Computed values

Formula; System; Theory; Remark; Formation energy (charge +1, Fermi level at VBM) [eV]; Formation energy (charge 0, Fermi level at VBM) [eV]; Formation energy (charge -1, Fermi level at VBM) [eV]; Formation energy (charge -2, Fermi level at VBM) [eV]; Defect formation energy with EF halfway between the VBM and CBM [eV]
3C-CSi; point defect Au_Si, under the most favourable growth conditions for the dopant, Δμ_Au = 0 eV and Δμ_Si = -0.59 eV relative to the elemental phases; r2SCAN with HSE06 band edges; not checked against measurements; 5.05; 5.87; 7.72; 10.08; 5.87